Calculated properties

Calculations on holes in ZnSnAsP [R3m] with HSE06 + SOC yield a Seebeck coefficient at 600 K (doping 1e+18 per cm³) of 552 μV/K, a Seebeck coefficient at 600 K (doping 1e+19 per cm³) of 364 μV/K, a Seebeck coefficient at 600 K (doping 1e+20 per cm³) of 186 μV/K and a Seebeck coefficient at 600 K (doping 1e+21 per cm³) of 58 μV/K.

With r2SCAN + SOC, we obtain for hole transport in monoclinic KCu3Te2 [C2/m] (remark: The undoped crystal's own electrons and holes change the coefficient by 10 μV/K or more up to 10¹⁸ per cm³ at 900 K, and the second set's often at heavier doping and lower temperature too. Those values hang on the gap, and on giving electrons and holes the same relaxation time. r2SCAN usually makes a gap too narrow. HSE06 gives these bands a gap of 1.28 eV) a Seebeck coefficient at 600 K (doping 1e+18 per cm³) of 597 μV/K, a Seebeck coefficient at 600 K (doping 1e+19 per cm³) of 400 μV/K, a Seebeck coefficient at 600 K (doping 1e+20 per cm³) of 206 μV/K and a Seebeck coefficient at 600 K (doping 1e+21 per cm³) of 61 μV/K.

Calculations on holes in CdZnTeSe [Cc] with HSE06 + SOC yield a Seebeck coefficient at 600 K (doping 1e+18 per cm³) of 555 μV/K, a Seebeck coefficient at 600 K (doping 1e+19 per cm³) of 361 μV/K, a Seebeck coefficient at 600 K (doping 1e+20 per cm³) of 190 μV/K and a Seebeck coefficient at 600 K (doping 1e+21 per cm³) of 71 μV/K.

Calculations on holes in Zn3In2S6 [P3m1] with HSE06 + SOC yield a Seebeck coefficient at 600 K (doping 1e+18 per cm³) of 592 μV/K, a Seebeck coefficient at 600 K (doping 1e+19 per cm³) of 397 μV/K, a Seebeck coefficient at 600 K (doping 1e+20 per cm³) of 203 μV/K and a Seebeck coefficient at 600 K (doping 1e+21 per cm³) of 26 μV/K.

Calculations on negative charge carriers (e⁻) in tetragonal ordered CdSn0.5Si0.5P2 [I-4] with HSE06 + SOC yield a Seebeck coefficient at 600 K (doping 1e+18 per cm³) of -408 μV/K, a Seebeck coefficient at 600 K (doping 1e+19 per cm³) of -240 μV/K, a Seebeck coefficient at 600 K (doping 1e+20 per cm³) of -152 μV/K and a Seebeck coefficient at 600 K (doping 1e+21 per cm³) of -82 μV/K.

With HSE06 + SOC, we obtain for hole transport in hexagonal diplatinum silicide [P-62m] a Seebeck coefficient at 600 K (doping 1e+18 per cm³) of 15 μV/K, a Seebeck coefficient at 600 K (doping 1e+19 per cm³) of 15 μV/K, a Seebeck coefficient at 600 K (doping 1e+20 per cm³) of 15 μV/K and a Seebeck coefficient at 600 K (doping 1e+21 per cm³) of 14 μV/K.

With HSE06 + SOC, we obtain for hole transport in orthorhombic Ba2InGaS5 [Cmc2_1] a Seebeck coefficient at 600 K (doping 1e+18 per cm³) of 659 μV/K, a Seebeck coefficient at 600 K (doping 1e+19 per cm³) of 462 μV/K, a Seebeck coefficient at 600 K (doping 1e+20 per cm³) of 271 μV/K and a Seebeck coefficient at 600 K (doping 1e+21 per cm³) of 115 μV/K.

Calculations on negative charge carriers (e⁻) in triclinic BiZn2VO6 [P-1] with r2SCAN + SOC yield a Seebeck coefficient at 600 K (doping 1e+18 per cm³) of -787 μV/K, a Seebeck coefficient at 600 K (doping 1e+19 per cm³) of -588 μV/K, a Seebeck coefficient at 600 K (doping 1e+20 per cm³) of -390 μV/K and a Seebeck coefficient at 600 K (doping 1e+21 per cm³) of -191 μV/K.

With r2SCAN + SOC, we obtain for negative charge carriers (e⁻) in tetragonal BeSnP2 [I-42d] a Seebeck coefficient at 600 K (doping 1e+18 per cm³) of -554 μV/K, a Seebeck coefficient at 600 K (doping 1e+19 per cm³) of -357 μV/K, a Seebeck coefficient at 600 K (doping 1e+20 per cm³) of -176 μV/K and a Seebeck coefficient at 600 K (doping 1e+21 per cm³) of -81 μV/K.

Calculations on negative charge carriers (e⁻) in monoclinic Cu2HgSnTe3S [Cm] with HSE06 + SOC yield a Seebeck coefficient at 600 K (doping 1e+18 per cm³) of -230 μV/K, a Seebeck coefficient at 600 K (doping 1e+19 per cm³) of -200 μV/K and a Seebeck coefficient at 600 K (doping 1e+20 per cm³) of -78 μV/K.

Calculations on negative charge carriers (e⁻) in orthorhombic Ba2PtH6 [Cmce] with HSE06 + SOC yield a Seebeck coefficient at 600 K (doping 1e+18 per cm³) of -637 μV/K, a Seebeck coefficient at 600 K (doping 1e+19 per cm³) of -439 μV/K, a Seebeck coefficient at 600 K (doping 1e+20 per cm³) of -249 μV/K and a Seebeck coefficient at 600 K (doping 1e+21 per cm³) of -102 μV/K.

With HSE06 + SOC, we obtain for negative charge carriers (e⁻) in monoclinic AsSeS [C2/m] a Seebeck coefficient at 600 K (doping 1e+18 per cm³) of -504 μV/K, a Seebeck coefficient at 600 K (doping 1e+19 per cm³) of -318 μV/K, a Seebeck coefficient at 600 K (doping 1e+20 per cm³) of -145 μV/K and a Seebeck coefficient at 600 K (doping 1e+21 per cm³) of -53 μV/K.

Calculations on negative charge carriers (e⁻) in TiP-type HfAs with r2SCAN + SOC (remark: The undoped crystal's own electrons and holes change the coefficient by 10 μV/K or more up to 10²¹ per cm³ at 300 K, up to 10²¹ at 600 K and up to 10²¹ at 900 K, and the second set's often at heavier doping and lower temperature too. Those values hang on the overlap, and on giving electrons and holes the same relaxation time. r2SCAN can close a real gap. HSE06 gives these bands no gap) yield a Seebeck coefficient at 600 K (doping 1e+18 per cm³) of -25 μV/K, a Seebeck coefficient at 600 K (doping 1e+19 per cm³) of -25 μV/K, a Seebeck coefficient at 600 K (doping 1e+20 per cm³) of -26 μV/K and a Seebeck coefficient at 600 K (doping 1e+21 per cm³) of -31 μV/K.

Calculations on hole transport in tetragonal zinc tetraphosphide [P4_12_12] with r2SCAN + SOC (remark: The undoped crystal's own electrons and holes change the coefficient by 10 μV/K or more up to 10¹⁸ per cm³ at 900 K, and the second set's often at heavier doping and lower temperature too. Those values hang on the gap, and on giving electrons and holes the same relaxation time. r2SCAN usually makes a gap too narrow. HSE06 gives these bands a gap of 1.55 eV) yield a Seebeck coefficient at 600 K (doping 1e+18 per cm³) of 756 μV/K, a Seebeck coefficient at 600 K (doping 1e+19 per cm³) of 558 μV/K, a Seebeck coefficient at 600 K (doping 1e+20 per cm³) of 360 μV/K and a Seebeck coefficient at 600 K (doping 1e+21 per cm³) of 167 μV/K.

With HSE06 + SOC, we obtain for hole transport in rhombohedral LaAgTeS [R-3m] a Seebeck coefficient at 600 K (doping 1e+18 per cm³) of 568 μV/K, a Seebeck coefficient at 600 K (doping 1e+19 per cm³) of 370 μV/K, a Seebeck coefficient at 600 K (doping 1e+20 per cm³) of 182 μV/K and a Seebeck coefficient at 600 K (doping 1e+21 per cm³) of 73 μV/K.

Calculations on negative charge carriers (e⁻) in cubic ordered Mg0.75Cd0.25S [P-43m] with r2SCAN + SOC yield a Seebeck coefficient at 600 K (doping 1e+18 per cm³) of -411 μV/K, a Seebeck coefficient at 600 K (doping 1e+19 per cm³) of -220 μV/K and a Seebeck coefficient at 600 K (doping 1e+20 per cm³) of -74 μV/K.

With r2SCAN + SOC, we obtain for hole transport in orthorhombic cesium octahydridotriborate [Cmcm] a Seebeck coefficient at 600 K (doping 1e+18 per cm³) of 824 μV/K, a Seebeck coefficient at 600 K (doping 1e+19 per cm³) of 626 μV/K, a Seebeck coefficient at 600 K (doping 1e+20 per cm³) of 427 μV/K and a Seebeck coefficient at 600 K (doping 1e+21 per cm³) of 227 μV/K.

Calculations on hole transport in triclinic ordered Ga1.5Al0.5O3 [P-1] with HSE06 + SOC yield a Seebeck coefficient at 600 K (doping 1e+18 per cm³) of 794 μV/K, a Seebeck coefficient at 600 K (doping 1e+19 per cm³) of 596 μV/K, a Seebeck coefficient at 600 K (doping 1e+20 per cm³) of 397 μV/K and a Seebeck coefficient at 600 K (doping 1e+21 per cm³) of 198 μV/K.

Calculations on hole transport in trigonal BaZrV2O8 [P-3m1] with HSE06 + SOC yield a Seebeck coefficient at 600 K (doping 1e+18 per cm³) of 716 μV/K, a Seebeck coefficient at 600 K (doping 1e+19 per cm³) of 517 μV/K, a Seebeck coefficient at 600 K (doping 1e+20 per cm³) of 321 μV/K and a Seebeck coefficient at 600 K (doping 1e+21 per cm³) of 152 μV/K.

Calculations on hole transport in fergusonite lutetium orthoniobate [C2/c] with r2SCAN + SOC yield a Seebeck coefficient at 600 K (doping 1e+18 per cm³) of 763 μV/K, a Seebeck coefficient at 600 K (doping 1e+19 per cm³) of 565 μV/K, a Seebeck coefficient at 600 K (doping 1e+20 per cm³) of 368 μV/K and a Seebeck coefficient at 600 K (doping 1e+21 per cm³) of 188 μV/K.

With r2SCAN + SOC, we obtain for negative charge carriers (e⁻) in monoclinic C10H8AgN3O2 [P2/c] (remark: The undoped crystal's own electrons and holes change the coefficient by 10 μV/K or more up to 10¹⁹ per cm³ at 900 K, and the second set's often at heavier doping and lower temperature too. Those values hang on the gap, and on giving electrons and holes the same relaxation time. r2SCAN usually makes a gap too narrow. HSE06 gives these bands a gap of 2.16 eV) a Seebeck coefficient at 600 K (doping 1e+18 per cm³) of -738 μV/K, a Seebeck coefficient at 600 K (doping 1e+19 per cm³) of -542 μV/K, a Seebeck coefficient at 600 K (doping 1e+20 per cm³) of -344 μV/K and a Seebeck coefficient at 600 K (doping 1e+21 per cm³) of -151 μV/K.

With HSE06 + SOC, we obtain for electrons in MgNb2O4 [Pbcm] a Seebeck coefficient at 600 K (doping 1e+18 per cm³) of -719 μV/K, a Seebeck coefficient at 600 K (doping 1e+19 per cm³) of -520 μV/K, a Seebeck coefficient at 600 K (doping 1e+20 per cm³) of -324 μV/K and a Seebeck coefficient at 600 K (doping 1e+21 per cm³) of -141 μV/K.

With r2SCAN + SOC, we obtain for negative charge carriers (e⁻) in ullmannite-type BiIrS (remark: The undoped crystal's own electrons and holes change the coefficient by 10 μV/K or more up to 10¹⁸ per cm³ at 600 K and up to 10¹⁹ at 900 K, and the second set's often at heavier doping and lower temperature too. Those values hang on the gap, and on giving electrons and holes the same relaxation time. r2SCAN usually makes a gap too narrow. HSE06 gives these bands a gap of 1.20 eV) a Seebeck coefficient at 600 K (doping 1e+18 per cm³) of -664 μV/K, a Seebeck coefficient at 600 K (doping 1e+19 per cm³) of -481 μV/K, a Seebeck coefficient at 600 K (doping 1e+20 per cm³) of -291 μV/K and a Seebeck coefficient at 600 K (doping 1e+21 per cm³) of -140 μV/K.

With r2SCAN + SOC, we obtain for electrons in CuAlHfS4 [Imma] (remark: The undoped crystal's own electrons and holes change the coefficient by 10 μV/K or more up to 10¹⁸ per cm³ at 600 K and up to 10¹⁹ at 900 K, and the second set's often at heavier doping and lower temperature too. Those values hang on the gap, and on giving electrons and holes the same relaxation time. r2SCAN usually makes a gap too narrow. HSE06 gives these bands a gap of 1.08 eV) a Seebeck coefficient at 600 K (doping 1e+18 per cm³) of -243 μV/K, a Seebeck coefficient at 600 K (doping 1e+19 per cm³) of -237 μV/K and a Seebeck coefficient at 600 K (doping 1e+20 per cm³) of -102 μV/K.

Calculations on hole transport in rhombohedral CsDyS2 [R-3m] with r2SCAN + SOC yield a Seebeck coefficient at 600 K (doping 1e+18 per cm³) of 664 μV/K, a Seebeck coefficient at 600 K (doping 1e+19 per cm³) of 467 μV/K, a Seebeck coefficient at 600 K (doping 1e+20 per cm³) of 279 μV/K and a Seebeck coefficient at 600 K (doping 1e+21 per cm³) of 138 μV/K.

Calculations on negative charge carriers (e⁻) in monoclinic dysprosium sesquioxide with DFT-HSE06 yield a Seebeck coefficient at 600 K (doping 1e+18 per cm³) of -589 μV/K, a Seebeck coefficient at 600 K (doping 1e+19 per cm³) of -392 μV/K, a Seebeck coefficient at 600 K (doping 1e+20 per cm³) of -205 μV/K and a Seebeck coefficient at 600 K (doping 1e+21 per cm³) of -76 μV/K.

Calculations on hole transport in orthorhombic KCuHfS3 [Cmcm] with HSE06 + SOC yield a Seebeck coefficient at 600 K (doping 1e+18 per cm³) of 592 μV/K, a Seebeck coefficient at 600 K (doping 1e+19 per cm³) of 394 μV/K, a Seebeck coefficient at 600 K (doping 1e+20 per cm³) of 200 μV/K and a Seebeck coefficient at 600 K (doping 1e+21 per cm³) of 64 μV/K.

With HSE06 + SOC, we obtain for holes in NaSi [C2/c] a Seebeck coefficient at 600 K (doping 1e+18 per cm³) of 667 μV/K, a Seebeck coefficient at 600 K (doping 1e+19 per cm³) of 469 μV/K, a Seebeck coefficient at 600 K (doping 1e+20 per cm³) of 273 μV/K and a Seebeck coefficient at 600 K (doping 1e+21 per cm³) of 101 μV/K.

Calculations on hole transport in triclinic InPO4·H2O [P-1] with r2SCAN + SOC (remark: The holes are so heavy that they may hop rather than move in bands, which the calculation assumes) yield a Seebeck coefficient at 600 K (doping 1e+18 per cm³) of 799 μV/K, a Seebeck coefficient at 600 K (doping 1e+19 per cm³) of 600 μV/K, a Seebeck coefficient at 600 K (doping 1e+20 per cm³) of 402 μV/K and a Seebeck coefficient at 600 K (doping 1e+21 per cm³) of 204 μV/K.

With HSE06 + SOC, we obtain for negative charge carriers (e⁻) in monoclinic CaRhF5 [C2/c] a Seebeck coefficient at 600 K (doping 1e+18 per cm³) of -757 μV/K, a Seebeck coefficient at 600 K (doping 1e+19 per cm³) of -558 μV/K, a Seebeck coefficient at 600 K (doping 1e+20 per cm³) of -360 μV/K and a Seebeck coefficient at 600 K (doping 1e+21 per cm³) of -160 μV/K.

Calculations on hole transport in orthorhombic BaAl2Te2Se2 [Cccm] with r2SCAN + SOC yield a Seebeck coefficient at 600 K (doping 1e+18 per cm³) of 609 μV/K, a Seebeck coefficient at 600 K (doping 1e+19 per cm³) of 411 μV/K, a Seebeck coefficient at 600 K (doping 1e+20 per cm³) of 219 μV/K and a Seebeck coefficient at 600 K (doping 1e+21 per cm³) of 66 μV/K.

Calculations on hole transport in monoclinic SrCuTaS4 [P2_1/m] with r2SCAN + SOC yield a Seebeck coefficient at 600 K (doping 1e+18 per cm³) of 748 μV/K, a Seebeck coefficient at 600 K (doping 1e+19 per cm³) of 550 μV/K, a Seebeck coefficient at 600 K (doping 1e+20 per cm³) of 354 μV/K and a Seebeck coefficient at 600 K (doping 1e+21 per cm³) of 172 μV/K.